Calculated properties

Crystal  Space group  Case  Theory  Remark  ¹⁷O A-tensor eigenvalue of smallest magnitude [MHz]  ¹⁷O principal hyperfine coupling constant (middle by magnitude) [MHz]  ¹⁷O HFC principal value Aii (greatest in magnitude) [MHz]  Core contribution to the ¹⁷O Fermi contact term [MHz]
monoclinic hafnium dioxide  P21/c  Sn at the Hf position, charge -1, spin 1/2, about C1 symmetry, nucleus: O with 3 Hf at 2.09 to 2.21 Å and 1 Sn at 2.36 Å, 2.36 Å from the atom with the most spin  HSE  this charge is never the stable one  -55.2  -55.5  -73.8  3.95